Computed values

Zn2ZrTiN4 (Pc)
functional: HSE06+D3
calculated bandgap: 3.64 eV